Calculations on the reaction Hf* + 4 F* + HCl(g) → Hf vacancy + HfF3Cl(g) + HF(g) at a top Hf atom (originally bonded to 6 F; already out on the surface, 6.3 Å from its lattice site) on fluorinated monoclinic HfO2(-111), with 18.3 F per nm² (in a rebuilt form of the surface, 1.31 nm² cell) with rev-vdW-DF2//r²SCAN+rVV10 (remark: r2SCAN+rVV10 missed its lab check on which materials etch; the surface has many rebuilt forms, and lower ones may exist; the surface is metastable, as it has a lower form) yield an overall reaction energy per removed atom of 2.22 eV.
With DFT (r2SCAN), we obtain for interstitial Cl (Clᵢ) diffusion in tungsten (W) in Pm3̄n, no. 223 (remark: not checked against measurements) an activation barrier for 3D migration neglecting zero-point vibrational energy of 1.02 eV and a migration energy for three-dimensional diffusion including zero-point energy of 1.00 eV.
Calculations on the conversion of Ta(NH₃)I₅* to Ta(NH₂)(HI)I₄* on N-terminated ε-TaN(101̄1) with rev-vdW-DF2 (remark: this method missed its lab check; the path may rise further; only an estimate, as no saddle converged; further bonds break past the saddle; the top lies below the separated reactants or products) yield an activation energy from the adsorbed reactant of 0.57 eV.
With hybrid DFT (HSE06), we obtain for Co on Ti's site in anatase TiO2 in I41/amd (charge -1, spin 2, about Cs symmetry, nucleus: O with 2 Ti at 1.87 to 1.94 Å and 1 Co at 2.02 Å, 2.02 Å from the atom with the most spin) an integrated p spin density inside the atomic PAW sphere of 0.069 electrons.
With DFT (r2SCAN), we obtain for Bi at the bcc Mo Σ9 (221)[11̄0] symmetric tilt GB (Mo substitutional site, 1.8 Å off the boundary plane, 1 solute/0.89 nm²) (remark: this method missed its lab check) an E_seg vs. substitutional solute in bulk Mo (E_seg < 0: segregation favored) of -1.05 eV.
Calculations on an O atom (neighbours Zn at 1.94 Å (which has 4 O), Ga at 2.01 Å (5 O), Zn at 2.12 Å (4 O), In at 2.33 Å (6 O); 3.14 Å from the defect) at an O vacancy (charge +2; the missing O was bonded to 2 Ga and 2 Zn; nearest metals Ga at 1.9 Å, Zn at 2.4 Å, Ga at 2.4 Å, Zn at 2.5 Å and Zn at 3.6 Å) in amorphous indium gallium zinc oxide with an atomic ratio of In:Ga:Zn = 2:1:3 with LAK with a full core hole on r²SCAN geometries (remark: such values missed their lab check; a learned potential made the glass; includes a lasting rearrangement of the glass) yield an O K-edge XAS onset shift vs. the same atom in the defect-free structure of 0.08 eV and a shift in the center of gravity of the O K-edge absorption relative to the same atom without the defect of -0.21 eV.
Calculations on the etch step (*C)3CH + I(g) → (*C)3C• + HI(g) (I• taking H) on diamond(111) surface, 1 ML H (one per top C atom) (0.88 nm² supercell) with rev-vdW-DF2//r²SCAN+rVV10 (remark: not checked against measurements; the gas has taken charge in one state, which semilocal DFT tends to put too low; without the halogen atom's spin-orbit coupling) yield a pre-reaction adsorption energy, negative for a bound state of -0.81 eV.
Calculations on a near-interface carbon interstitial in Al₂O₃/4H-SiC(0001) (4.4 Å into the 4H-SiC from interface 1, the Si face, (0001), of 4H-SiC against Al₂O₃, bonded to 1 C + 2 Si at charge +2, bonded to 1 C + 3 Si at charge -2) with HISS (remark: one site in one model; shallow levels aren't counted) yield a stable charge state in the p-type limit (EF at the top of the 4H-SiC valence band) of 2 e and a stable charge q for a Fermi energy at the 4H-SiC conduction-band edge of -2 e.
Calculations on a C atom (in C8H17N2Ni; bonded to 3 H and C; 3.1 Å above the adsorbate-free surface's top heavy atom; one of 4 alike) of the adsorbed product of the step O-H* + Ni(iPr-amd)2 → O-Ni(iPr-amd)* + HiPr-amd (iPr-amd = N,N'-diisopropylacetamidinato) on α-cristobalite SiO₂(101) surface with 4.9 single silanol groups per nm² (surface coverage 0.61 nm⁻²) with PBEsol ΔSCF on r²SCAN+rVV10 geometries (remark: not checked against measurements; the product may have lower forms) yield a C 1s chemical shift referenced to the carbon atom bonded to 4 H in the free CH₄ molecule of -0.13 eV.
Calculations on the homogeneous gas-phase protolytic reaction between InCl₃ and HBr producing InBrCl₂ and HCl with ωB97M-V//ωB97X-D3(BJ) yield an enthalpy of reaction at 298 K of -18.3 kJ mol⁻¹, a reaction free energy ΔG at 100 °C and 1 bar of -20.7 kJ mol⁻¹, a reaction free energy ΔG at 200 °C and 1 bar of -21.3 kJ mol⁻¹, a reaction free energy ΔG at 300 °C and 1 bar of -21.8 kJ mol⁻¹ and a reaction free energy ΔG at 400 °C and 1 bar of -22.4 kJ mol⁻¹.
Calculations on Ba on Hf's site in HfO2 in P42/nmc with DD-RSH-CAM (remark: this charge state isn't settled) yield a distance between Ba and its nearest neighbor O in the 0 charge state of 2.49 Å, a magnitude of the Ba displacement from its lattice site for defect charge 0 of 0.18 Å, a distance between Ba and its nearest neighbor O in the -2 charge state of 2.47 Å, a magnitude of the Ba displacement from its lattice site for defect charge -2 of 0.00 Å, a distance between Ba and its nearest neighbor O in the -4 charge state of 2.45 Å and a magnitude of the Ba displacement from its lattice site for defect charge -4 of 0.03 Å.
With ωB97M-V//ωB97X-D3(BJ), we obtain for the gas-phase ion-pair formation e⁻ + Cu(acac)(C2Me2) → Cu(C2Me2)⁺ + acac⁻ + e⁻ (C2Me2: 2-butyne, acac: acetylacetonato) (remark: not checked against measurements) a 0 K thermochemical threshold energy of 7.41 eV.
Calculations on the homogeneous gas-phase protolytic reaction between HfCl₄ and HBr producing HfBrCl₃ and HCl with transition-state theory with Eckart tunneling on CCSD(T)//ωB97X-D3(BJ) (remark: the same calculation in ωB97M-V missed its lab check on rates; its basis overbinds saddles with such heavy atoms, so the barrier is probably too low) yield a log10 of the bimolecular rate constant in cm³/(molecule·s) at 100 °C (high-pressure limit) of -16.7, a log10 of the bimolecular rate constant in cm³/(molecule·s) at 200 °C (high-pressure limit) of -15.8, a log10 of the bimolecular rate constant in cm³/(molecule·s) at 300 °C (high-pressure limit) of -15.2 and a log10 of the bimolecular rate constant in cm³/(molecule·s) at 400 °C (high-pressure limit) of -14.8.
With DD-r²SCAN, we obtain for the Vac_Si-S_C complex in 4H-silicon carbide (hk pair with h on the C sublattice and k on the Si sublattice, net magnetic moment 1 μB when the charge is -1 and 0 μB when it is -2) (remark: such values missed their lab check) a spectral width of the emission at T = 0 K (e⁻ capture, initial q = -1) of 0.43 eV and a photoluminescence linewidth at 0 K for recombination of a valence-band hole with the defect in charge state -2 of 0.39 eV.
With harmonic transition-state theory on optB88-vdW//rev-vdW-DF2, we obtain for the reaction RuCl(CO)* → Ru(CO)* + Cl* on Al/Ru-terminated RuAl(110) (remark: the same calculation in rev-vdW-DF2 missed its lab check on barriers) a log10 kf(200 °C) in s⁻¹ of 7.9, a log10 kf(300 °C) in s⁻¹ of 8.9, a log10 kf(400 °C) in s⁻¹ of 9.5 and a base-10 logarithm of the per-site reverse rate constant in s⁻¹ at 300 °C and unit coverages of 12.9.
Calculations on the initial complex formed between PtCl₂(CO) and HF in the gas phase before the oxidative-addition step that yields PtHCl₂F(CO) (spin multiplicity 1) with ωB97M-V//ωB97X-D3(BJ) (remark: not checked against measurements) yield an enthalpy change from the free reactants at 298 K of -77.6 kJ mol⁻¹.